wurtzite AlN (space group P63mc), Ti on Al's site next to Zn on Al's site, charge +1, spin 1/2, about Cs symmetry, nucleus: Al with 4 N at 1.87 to 1.90 Å, 1.9 Å from the atom with the most spin, mean of 2 alike by PBEsol on HSE06 geometries (remark: the isotropic part lacks core polarization) → ²⁷Al isotropic hyperfine coupling constant -15.2 MHz, ²⁷Al anisotropic hyperfine constant b (A∥ = a + 2b) 0.49 MHz